Calculated properties

[GGA-PBEsol] alpha-cristobalite SiO2 (101) surface carrying 4.9 × 10¹⁴ single silanols/cm², band of the Si-O stretch of OH bonded to Hf and Si (one mode per cell) at the reacting site before the step O-HfCl3* + H2S → O-HfCl2(SH)* + HCl (earlier: HfCl4 binds at O-H and loses Cl as HCl), 1.6 nm² surface cell (remark: not checked against measurements; less sure, as it couples to atoms that were held; rough, from few k-points): IIR per cell (in-plane, x + y) = 280 km/mol